revTPSS predicts that CO2 (space group P4_2/mnm) has a conduction-band effective mass of 0.73 m₀.

DFT (r2SCAN) predicts that Zn3ScInSe6 (space group R3) has a conduction-band effective mass of 0.23 m₀.

HSE06+D3 predicts that TiCl2 (space group Fmm2) (-0.5% biaxial strain in the (010) plane) (remark: doubtful) has a conduction-band effective mass of 0.97 m₀.

TASK gives Mg2C (space group Fm-3m) (-2.25% biaxial strain in the (001) plane) a conduction-band effective mass of 0.25 m₀.

DFT (PBEsol) gives LaInHgS3 (space group Cmcm) a conduction-band effective mass of 0.46 m₀.

hybrid DFT (HSE06) gives MgLa2GeO6 (space group R-3) a conduction-band effective mass of 1.37 m₀.

r2SCAN+D3(BJ) gives La2PbI2 (space group R-3m) (+1% biaxial strain in the (001) plane) a conduction-band effective mass of 0.44 m₀.

r2SCAN+rVV10 predicts that BaLi4As2 (space group R-3m) (on the lattice of BaLi4Sb2) has a conduction-band effective mass of 0.45 m₀.

rVV10 predicts that CH8N4O4Te (space group P-1) has a conduction-band effective mass of 1.02 m₀.

DFT (PBEsol) predicts that LiIrSi2O6 (space group R3) has a conduction-band effective mass of 0.67 m₀.

HSE06+D3(BJ) predicts that C10H4Cl5NO2S (space group P-1) has a conduction-band effective mass of 5.06 m₀.

hybrid DFT (HSE06) gives a sheet of WMoS3Se (+2% uniaxial strain in its plane, at right angles to a shortest lattice vector, other dimensions held) a conduction-band effective mass of 0.33 m₀.

DFT (r2SCAN) gives LiCdSeH (space group R-3m) a conduction-band effective mass of 0.24 m₀.

DFT (PBEsol) gives GaAl3BP5 (space group R3m) (+0.5% biaxial strain in the (10-10) plane) a conduction-band effective mass of 0.21 m₀.

DFT (PBEsol) gives RbKH2S2O6 (space group P1) (+3% uniaxial strain along [001], other dimensions held) a conduction-band effective mass of 1.43 m₀.

DFT (PBEsol) gives Co8P8Te5Se3 (space group P1) (-1% biaxial strain in the (001) plane) a conduction-band effective mass of 1.50 m₀.

WC gives MgVO3 (space group Cmcm) (remark: doubtful) a conduction-band effective mass of 2.21 m₀.

DFT (r2SCAN) predicts that Rb2CaMgSb2 (space group P-4m2) (-0.5% uniaxial strain along [001]) has a conduction-band effective mass of 0.19 m₀.

hybrid DFT (HSE06) predicts that Mg3Cd3S4Se2 (space group P3m1) has a conduction-band effective mass of 0.21 m₀.

DFT (r2SCAN) gives MgZn6S6Se (space group R3m) a conduction-band effective mass of 0.19 m₀.

TASK gives wurtz-stannite AgCd2GaS4 (-3% biaxial strain in the (001) plane) a conduction-band effective mass of 0.22 m₀.

DFT (r2SCAN) gives Y4S3O4 (space group Amm2) (at 3 GPa) a conduction-band effective mass of 0.37 m₀.

AK13 predicts that Zn5HgTe6 (space group P1) has a conduction-band effective mass of 0.09 m₀.

DFT (r2SCAN) predicts that TlCaSbCl6 (space group P312) (on the lattice of CsCaSbCl6) has a conduction-band effective mass of 1.35 m₀.

DFT (r2SCAN) predicts that β-SnSe (+1.5% biaxial strain in the (001) plane) has a conduction-band effective mass of 0.20 m₀.

DFT (PBEsol) gives BaAl2Sn2O8 (space group P-3) a conduction-band effective mass of 0.46 m₀.

MS2 gives a sheet of MgI2 a conduction-band effective mass of 0.40 m₀.

r2SCAN+rVV10 predicts that SnPSe (space group Pnna) (-1% biaxial strain in the (001) plane) has a conduction-band effective mass of 0.61 m₀.

GLLB-SC predicts that CsBrCl2 (space group P6_3/mmc) (+3% biaxial strain in the (0001) plane, other dimensions held) has a conduction-band effective mass of 2.22 m₀.

r2SCAN+rVV10 predicts that MgLa2ZrO6 (space group R-3) has a conduction-band effective mass of 1.99 m₀.

hybrid DFT (HSE06) predicts that MgAlInGeO6 (space group R3) has a conduction-band effective mass of 0.32 m₀.

r2SCAN+D3(BJ) gives monoclinic AlNbO4 (+0.75% uniaxial strain along [010]) (remark: doubtful) a conduction-band effective mass of 1.33 m₀.